First-principles data

r2SCAN + T-matrix and Boltzmann transport predicts that interstitial Mo in wurtzite AlN (P63mc) (neutral, 1e20 defects/cm³) (remark: this method missed its lab check) has an average phonon-defect scattering rate at 2 THz of 1.8 ns⁻¹, an average phonon-defect scattering rate at 3 THz of 11 ns⁻¹, an average phonon-defect scattering rate at 4 THz of 40 ns⁻¹, an average phonon-defect scattering rate at 6 THz of 160 ns⁻¹, an average phonon-defect scattering rate at 8 THz of 170 ns⁻¹ and an average phonon-defect scattering rate at 12 THz of 220 ns⁻¹. HSE06 (partly with r2SCAN force constants) + T-matrix and Boltzmann transport gives the F_i defect in Mg1 O1 (charge -1, no free-carrier scattering, 1e20 defects/cm³) (remark: the same calculation in r2SCAN missed its lab check on dopants that give free carriers; the defect's scattering is probably a little low) an average phonon-defect scattering rate at 2 THz of 1100 ns⁻¹, an average phonon-defect scattering rate at 3 THz of 500 ns⁻¹, an average phonon-defect scattering rate at 4 THz of 550 ns⁻¹, an average phonon-defect scattering rate at 6 THz of 290 ns⁻¹, an average phonon-defect scattering rate at 8 THz of 160 ns⁻¹ and an average phonon-defect scattering rate at 12 THz of 210 ns⁻¹. PBEsol (partly with r2SCAN force constants) + T-matrix and Boltzmann transport predicts that Zr on Zn's site in wurtzite ZnO (P63mc) (charge +2, no free-carrier scattering, 1e20 defects/cm³) (remark: the same calculation in r2SCAN missed its lab check on dopants that give free carriers; the defect's scattering is probably a little low; the change in the bonds probably reaches beyond the atoms calculated; the longest shear waves are probably too slow) has an average phonon-defect scattering rate at 0.5 THz of 0.56 ns⁻¹ and an average phonon-defect scattering rate at 1 THz of 8.2 ns⁻¹. PBEsol (partly with r2SCAN force constants) + T-matrix and Boltzmann transport gives Ge on Zn's site in ZnInGaO4 (R3m) (ordered model, charge +2, no free-carrier scattering, 1e20 defects/cm³) (remark: the same calculation in r2SCAN missed its lab check on dopants that give free carriers; the defect's scattering is probably a little low; the real, disordered material conducts heat much less well) an average phonon-defect scattering rate at 0.5 THz of 0.030 ns⁻¹, an average phonon-defect scattering rate at 1 THz of 0.52 ns⁻¹, an average phonon-defect scattering rate at 1.5 THz of 3.4 ns⁻¹, an average phonon-defect scattering rate at 2 THz of 27 ns⁻¹, an average phonon-defect scattering rate at 3 THz of 32 ns⁻¹ and an average phonon-defect scattering rate at 4 THz of 58 ns⁻¹.